Simulation summary

With GAM, we obtain for a zinc-on-aluminum substitution (site 1 of 5) in WMoAl₁₀ (space group P312, no. 149) (1/30 substitution) a substitution energy of 0.60 eV.
Calculations on a rhodium-on-titanium substitution in anatase titanium dioxide (1/10 substitution) with r2SCAN+rVV10 yield a substitution energy of 8.80 eV.